Calculated properties

Ga$_4$GdNi in Cmcm; r²SCAN; distance between the nearest nickel and gallium atoms: 2.31 Å; shortest Ga–Ga distance: 2.58 Å; distance between the nearest gadolinium and gallium atoms: 2.90 Å
Ge$_2$Ni$_5$Sr in Immm; r²SCAN; optical absorption per unit volume of a small spherical particle in water between 400 and 700 nm: 23 μm²/μm³; optical absorption per unit volume of a small spherical particle in water between 700 and 1350 nm: 4.7 μm²/μm³
AlGaO$_2$Ti$_4$ in P$\bar{6}$m2; r²SCAN; 11 component of the elastic stiffness tensor in Voigt notation: 291 GPa; 12 component of the elastic stiffness tensor in Voigt notation: 82.8 GPa; 13 component of the elastic stiffness tensor in Voigt notation: 120 GPa; 33 component of the elastic stiffness tensor in Voigt notation: 295 GPa; 44 component of the elastic stiffness tensor in Voigt notation: 112 GPa
MoNb$_4$ in I4/m; r²SCAN; ΔH$_f$: -0.06 eV atom⁻¹
GaNiSr in P4/nmm; r²SCAN; CIE 1976 lightness: 75; a* (CIELAB colour): 0.00; color parameter b*: 2; chroma (C*$_{ab}$): 2
SrZnSbI in R-3m; r2SCAN+rVV10; VB1–VB2 splitting: 0.00 eV
Ag2SnGeSe4 in Pmn21; r2SCAN+rVV10 shifted to the HSE06 gap; refractive index n along [100] at λ = 589 nm: 2.63; refractive index n along [010] at λ = 589 nm: 3.23; refractive index n$_c$ at 589 nm: 3.43
ClH$_4$N in P6$_3$mc; HSE; computed direct gap E$_g$^dir: 6.52 eV; computed band gap with SOC: 6.42 eV